Simulation summary

| Crystal | Case | Functional | Remark | Result |
|---|---|---|---|---|
| intermediate in the gas-phase formation of WO(CH₃)₂Cl₂ and Al(CH₃)₂Cl from WO(CH₃)Cl₃ and Al(CH₃)₃ via ligand exchange | total spin 0, having both the existing and the new bonds | ωB97X-D3(BJ) | - | ΔS(298 K, 1 bar) relative to separated reactants -188.9 J/(mol K); net Hirshfeld charge on the first reactant moiety 0.13 e |
| a Si dangling bond (backed by two Si and one O) near the interface of HfSiO4 on Si(001) | 0.6 Å into the Si from interface 2, the lower (001) face of Si against HfSiO4, total charge 0, reaction: Si-Cl + H2O → Si-OH + HCl | RPBE | one path at one site in one model; more than one step, with one saddle converged; not checked against measurements | E_a,fwd 1.59 eV; E_a,rev 0.16 eV |